Computed values

With HSE06, we obtain for cubic Au$_{5}$Sr (space group F$\bar{4}$3m, no. 216) a softest optical mode frequency at q = 0 (negative if unstable) of 36.30 cm^-1.
Calculations on orthorhombic AuAg$_{3}$La$_{2}$Si$_{4}$ (space group C222, no. 21) (at 1.5 GPa) with r2SCAN yield a softest optical mode frequency at q = 0 (negative if unstable) of 73.51 cm^-1.
Calculations on hexagonal W$_{2}$C$_{3}$ (space group P6$_{3}$/mmc, no. 194) with HSE06+D3(BJ) yield a softest optical mode frequency at q = 0 (negative if unstable) of -267.5 cm^-1.
With HSE06, we obtain for L10 PtV (+1% (001) biaxial strain) a softest optical mode frequency at q = 0 (negative if unstable) of 174.1 cm^-1.
Calculations on monoclinic RuRb$_{4}$O$_{4}$ (space group C2/m, no. 12) with HSE06 yield a softest optical mode frequency at q = 0 (negative if unstable) of 71.37 cm^-1.
Calculations on monoclinic Lu$_{2}$YF$_{3}$Br$_{6}$ (space group C2/m, no. 12) (ε_[001] = +0.5%, uniaxial) with r2SCAN+D3(BJ) yield a softest optical mode frequency at q = 0 (negative if unstable) of 41.09 cm^-1.
Calculations on tetragonal PdTi$_{2}$Zr (space group P4/mmm, no. 123) with PET-OMAD-S (machine-learned potential) yield a softest optical mode frequency at q = 0 (negative if unstable) of 118.0 cm^-1.
With BEEF-vdW, we obtain for tetragonal Al$_{3}$BN$_{2}$P$_{2}$ (space group P$\bar{4}$m2, no. 115) a softest optical mode frequency at q = 0 (negative if unstable) of 177.5 cm^-1.
With PBEsol, we obtain for rhombohedral ordered Ge$_{0.1}$Sn$_{0.9}$ (space group R3m, no. 160) (-1.5% (0001) biaxial strain) a softest optical mode frequency at q = 0 (negative if unstable) of 25.30 cm^-1.
Calculations on tetragonal SnAl$_{6}$ZnN$_{8}$ (space group P$\bar{4}$2m, no. 111) with PBEsol yield a softest optical mode frequency at q = 0 (negative if unstable) of 146.5 cm^-1, a direction-averaged optical dielectric constant of 5.422, a directionally averaged lattice thermal conductivity κ$_{L}$ at 300 K of 56.81 W/mK, a κ$_{L}$ perpendicular to c at 300 K of 60.11 W/mK, a κ$_{L}$ along the c axis at 300 K of 50.21 W/mK and an isotopically pure lattice thermal conductivity κ$_{pure}$ at 300 K, averaged over x, y and z of 61.24 W/mK.
With LDA, we obtain for orthorhombic nickel disulphide (space group Pnnm, no. 58) (with the lattice vectors of NiSe$_{2}$) a softest optical mode frequency at q = 0 (negative if unstable) of 83.96 cm^-1.
Calculations on hexagonal AlMg$_{3}$B$_{8}$ (space group P6/mmm, no. 191) with MACE-MPA-0 (machine-learned potential) yield a softest optical mode frequency at q = 0 (negative if unstable) of 107.4 cm^-1.
With PBEsol, we obtain for orthorhombic PdTi$_{5}$ (space group Cmmm, no. 65) (ε_[100] = +2%, uniaxial) a softest optical mode frequency at q = 0 (negative if unstable) of 70.55 cm^-1.
With PBEsol, we obtain for InGaSTe2 (space group Cc) (-0.5% biaxial strain in the (001) plane) a softest optical mode frequency at q = 0 (negative if unstable) of 35.54 cm^-1.
With PBEsol, we obtain for L10 FePt (space group P4/mmm) (on the lattice of RuPt) a softest optical mode frequency at q = 0 (negative if unstable) of 140.7 cm^-1.
Calculations on trigonal Sn$_{2}$Co$_{2}$Ge (space group P$\bar{3}$m1, no. 164) (with the lattice vectors of Co$_{2}$Al$_{2}$Ge) with r2SCAN yield a softest optical mode frequency at q = 0 (negative if unstable) of 158.0 cm^-1.